W(110) with adsorbed Si(CH3)(OH) was studied in r2SCAN+rVV10//rev-vdW-DF2 (remark: the same calculation in rev-vdW-DF2 missed its lab check), where its reaction energy of formation from gaseous CH4, SiH4, H2O and H2 equals -2.37 eV.
Within r2SCAN+rVV10//rev-vdW-DF2, the reaction cyclo[C(CH2CH3)CH(O)CHCHCHCH]* + O* → cyclo[C(CH2CH2)CH(O)CHCHCHCH]* + OH* on Ru(10-15) (remark: the same calculation in rev-vdW-DF2 missed its lab check) is found to have an activation energy relative to the separately adsorbed reactants of 1.69 eV.
a polar o-phase (Pca21) ZrO2 (001) film with 6 layers of metal ions and vacuum on both sides (polar axis ∥ c, H2O coverage of 3 per 27 Å² cell on each face, face signs from as-cut P) was studied in PBEsol on r2SCAN+rVV10 geometries (remark: not checked against measurements; the film left that phase as it relaxed, and what it became depends on the search; some molecules are loosely bound and turn easily; sensitive to the arrangement of H), where its vacuum level on the side the polarization points toward minus that on the opposite side equals 0.83 eV.
a free-standing (10-10) film of 6 cation layers cut from wurtzite (P63mc) GaN (at -2% biaxial strain, bare) was studied in r2SCAN+rVV10 (remark: not checked against measurements; the k-mesh can miss a band edge), where its mean IE of the two faces equals 5.83 eV, its electron affinity averaged over both surfaces equals 3.91 eV and its calculated band gap (counting any surface states) equals 1.92 eV.